## V4C2AsSe (space group P-6m2)
HSE results
density of states N(E) averaged over approximately EF ± 0.2 eV: 0.389 states/eV per atom

## NbWB2 (space group No. 1), P1 configuration, 60% heteroatomic pairs
r²SCAN results
volumetric mass density: 11.44 g cm⁻³
mean nearest-neighbour distance: 2.108 Å
unit cell dimension a: 5.545 Å
lattice parameter b: 5.549 Å
unit-cell edge length c: 6.462 Å

## Ga6AlN3As4 (space group No. 160), using the Ga6AlN3P4 cell parameters
HSE results
calculated VBM–CBM gap: 0.00 eV

## LuAu2 (space group No. 191), uniaxial [0001] strain of +2.4%
r²SCAN results
avg. transverse strain εT: -0.350 %

## Nb4Mn3Fe (space group No. 47), (010) biaxial strain, ε = -0.8%
PBEsol+DMFT results
largest lasting magnetic moment of any d shell in the paramagnetic regime: 0.766 μB
instantaneous d-shell moment (maximum over sites): 1.844 μB
m*/m_band: 1.621

## Si3GeSn2 (space group P3m1), -1% biaxial strain in the (0001) plane
GGA-PBEsol results
average volume per atom: 24.4 A^3/atom

## PtIn2 (space group No. 140)
MACE-MPA-0 (machine-learned potential) results
Voigt–Reuss–Hill shear modulus: 31.85 GPa
E_Hill: 85.16 GPa
elastic constant C11: 134.2 GPa
elastic constant C12: 75.59 GPa
elastic constant C13: 53.45 GPa
elastic constant C33: 150.5 GPa

## Pb2MgSe3 (space group Immm)
DFT-LDA results
calculated VBM–CBM gap: 0.44 eV

## Co4Au5In (space group No. 123)
GGA-PBEsol results
remark: without LO-TO splitting
highest-frequency Γ mode without LO–TO splitting: 211 cm^-1

## Mg4Li3Ge (space group No. 166), using the Mg4Ag3Ge cell parameters
SCAN results
density of states N(E) averaged over approximately EF ± 0.2 eV: 0.320 states/eV per atom

## Y3Ni2AgAl3 (space group P-62m)
SevenNet-0 (machine-learned potential) results
bulk modulus: 82 GPa

## CsIBr2 (space group P63/mmc)
mTASK results
electron band mass: 2.32 m0

## BaAgInGa2 (space group No. 44)
SevenNet-l3i5 (machine-learned potential) results
Voigt–Reuss–Hill shear modulus: 13.33 GPa
E_Hill: 36.47 GPa
polycrystalline Poisson's ratio ν (Hill average): 0.367
longitudinal sound speed in the polycrystalline material: 3.114 km/s
polycrystalline transverse sound velocity: 1.425 km/s
Debye temperature ΘD from the average sound velocity: 162.9 K

## BTe (space group No. 42), +2.25% [010]/[100] shear strain
r2SCAN+rVV10 results
remark: doubtful
directional harmonic mean hole mass ⟨1/mh*⟩⁻¹: 0.278 m0

## Pb2HfO4 (space group I4/mmm), at 12 GPa
GW (G0W0 from PBEsol) results
calculated VBM–CBM gap: 2.38 eV

## HfZrPtCo (space group No. 216)
HSE results
bulk modulus: 160 GPa

## Cd3SeTe2 (space group No. 15)
MACE-MPA-0 (machine-learned potential) results
heat of formation: -0.36 eV per atom

## CrMn3Ni2 (space group No. 38), (001) biaxial strain, ε = +0.8%
MEAM (force field) results
average volume per atom: 12.0 A^3/atom

## In2Ga3N5 (space group No. 160), uniaxial [11-20] strain of -0.5%
PET-MAD-S 1.6 (machine-learned potential) results
average volume per atom: 13.0 A^3/atom

## bismuth iridate pyrochlore, (111) biaxial strain, ε = +1.5%
r²SCAN results
reflectivity R(λ = 589 nm): 12.14 %
n at 589 nm: 2.013
extinction coefficient k at 589 nm: 0.294
n at 193 nm: 1.649
extinction coefficient k at 193 nm: 1.786

## Co5In2Ni (space group No. 160), (10-10) biaxial strain, ε = -1%
PET-OMat-S (machine-learned potential) results
average volume per atom: 13.7 A^3/atom

## Fe2Zn3Ge (space group No. 194)
SevenNet-l3i5 (machine-learned potential) results
remark: without LO-TO splitting
highest-frequency Γ mode without LO–TO splitting: 356 cm^-1

## Mn2Pd3Ag4Au2 (space group No. 12), spin-polarized, FM
HSE results
density of states N(E) averaged over approximately EF ± 0.4 eV: 0.273 states/eV per atom
electron spin polarization in an energy window around EF: -10.77 %
maximum site-projected spin moment: 4.583 μB

## CsNpAgS3 (space group No. 63), +3.6% equibiaxial strain in (001), other strain components zero
GGA-PBEsol results
net spin moment: 0.50 Bohr magnetons per atom

## MnFe2PtNi4 (space group P4/mmm)
MACE-MPA-0 (machine-learned potential) results
Voigt–Reuss–Hill shear modulus: 85.89 GPa
E_Hill: 222.9 GPa
elastic constant C11: 243.0 GPa
elastic constant C12: 144.8 GPa
elastic constant C13: 151.7 GPa
elastic constant C33: 271.3 GPa

## C20H16Cl4Cu4P4 (space group No. 2)
HSE06+D3(BJ) results
lowest zone-center optical phonon frequency (negative if imaginary): 29.44 cm^-1

## Sr2CoZnO2Se2 (space group No. 156)
HSE results
maximum site-projected spin moment: 2.576 μB

## cadmium telluride (space group No. 164)
r2SCAN+D3(BJ) results
bulk modulus: 23 GPa
measured: CdTe (zincblende, F-43m): bulk modulus = 42.4 GPa

## Mg3PbZn2S6 (space group No. 1)
GW (G0W0 from r2SCAN) results
calculated Eg^dir: 3.539 eV

## Cu4PtNi (space group No. 6)
MACE-MPA-0 (machine-learned potential) results
lowest zone-center optical phonon frequency (negative if imaginary): 75.36 cm^-1

## BaYCu2Pb2 (space group No. 164)
PET-OMat-S (machine-learned potential) results
lowest zone-center optical phonon frequency (negative if imaginary): 59.94 cm^-1

## VNiAs (space group Pnma), +1% uniaxial strain along [100]
r²SCAN results
unit cell dimension a: 6.223 Å
lattice parameter b: 3.504 Å
unit-cell edge length c: 7.094 Å
volumetric mass density: 7.924 g cm⁻³
mean nearest-neighbour distance: 2.361 Å
shortest As–X distance (X in the first shell): 2.277 Å